- vanadium niobium oxide VNbO₄ [Cmmm], (001) in-plane biaxial strain of +1.6%: GGA-PBEsol lattice constant a 6.674 Å, unit-cell parameter b 6.767 Å, unit cell dimension c 2.913 Å, mass density 5.247 g/cm3, average nearest-neighbor distance 1.983 Å, distance from niobium to the closest atom in its first coordination shell 2.010 Å
- barium disulfide [C2/c]: GGA-PBE compression modulus 36 GPa